Calculated properties

We ran DD-RSH-CAM on P on O's site in rutile TiO2 in P42/mnm (remark: this charge state isn't settled) and found that its nearest-neighbor P-Ti distance (charge state -1) is 2.32 angstrom and its P dopant offset from the lattice site at q = -1 is 0.62 angstrom.